Simulation summary

crystal, symmetry, system, theory, remark, result
As5Ga6P, #6, "Sn on the Ga site (site 3 of 6), substitution level 1/12", GGA-PBEsol, -, theoretical largest gap near E_F 0.284 eV; theoretical HOMO-LUMO gap 0.000 eV
Au3Cu5Sn8, #164, "neutral H interstitial, cell size N_atoms = 48", LDA, -, electronic density of states near the Fermi level (within about 0.4 eV) 0.341 states/eV per atom
Co2V2Zn, #127, "(101) facet, film thickness 9.9 Å", BEEF-vdW, doubtful: it includes the strain energy of another functional's geometry, surface energy γ 2.5 J m⁻²
AuC2GaTi4, #187, "Ge on the Ga site, substitution level 1/4", GGA-PBEsol, -, electronic density of states near the Fermi level (within about 0.4 eV) 0.559 states/eV per atom
O6UV2, #162, "In on the vanadium site, substitution level 1/6", HSE, -, total spin magnetic moment of the cell 10 μ_B; largest atomic spin magnetic moment 1.333 μ_B
CrMo2O6V, #146, -, LDA, doubtful, largest atomic spin magnetic moment 0.195 μ_B
ScTe2, #12, -, r²SCAN, -, unit-cell edge length a 7.165 Å; lattice parameter b 13.85 Å; c-axis lattice parameter 4.013 Å; crystallographic density D_x 6.026 g cm⁻³; average nearest-neighbour interatomic distance 2.910 Å; average nearest-neighbor distance around Sc (CN = 8) 3.074 Å
Au2In, #140, "(101) facet, film thickness 13.6 Å", r²SCAN, -, average nearest-neighbour interatomic distance 2.793 Å; geometric slab thickness excluding atomic radii 11.93 Å; shortest interatomic distance 2.757 Å
Al3Rh2, #164, "neutral interstitial Rh, cell size N_atoms = 30", GGA-PBEsol, -, electronic density of states near the Fermi level (within about 0.4 eV) 0.392 states/eV per atom
Ir2Ni3, #166, "(10-11) facet, film thickness 4.5 Å", LDA, -, magnetization M 0.5 μB per atom
Ti2CSb, R-3m, "(11-20) surface, 4.8 Å film", HISS, -, electronic density of states near the Fermi level (within about 0.2 eV) 0.487 states/eV per atom
Ru4Sn4Sr3, #121, "neutral interstitial Sr, 33-atom simulation cell, with respect to the elemental phases", optB88-vdW, doubtful: it includes the strain energy of another functional's geometry, E_form 2.4 eV
Pd4RhY5, #123, "(101) facet, film thickness 13.5 Å", r²SCAN, -, WF 3.4 eV
CoSb2Y, #129, "(100) facet, film thickness 8.5 Å", HSEsol, -, theoretical band gap 0.0 eV
Ru9Zn7Sb8, Fm-3m, "Ge substituting for Sb (4-fold site), 1 in 8", r²SCAN, -, substitution energy E_sub 0.6 eV
delta-tungsten monocarbide, -, "Si on the C site, 25% Si-doped", HSE12, -, electronic density of states near the Fermi level (within about 0.4 eV) 0.152 states/eV per atom